Simulation summary

ordered W0.5Mo0.5O2 (P-6m2) by vdW-DF2 => calculated minimum direct band gap 1.318 eV
GeGa2Te4 (I-4m2), at 3 GPa by MACE-MPA-0 (machine-learned potential) => volume per atom 26 Å³ per atom
La2CoZrO6 (P4/mmm) by PW91+U => density of electronic states g(E) within roughly 0.2 eV on either side of the Fermi level 0.254 states/eV per atom, spin polarization near the Fermi level -97.14 %, max. atomic spin moment ms 2.792 Bohr magnetons
NbTaCSi (Pmm2), same cell size and shape as NbWCSi by PBEsol => mean nearest-neighbour (NN) spacing 2.308 Å, average distance from the Ta site to its 4 nearest neighbors 2.185 Å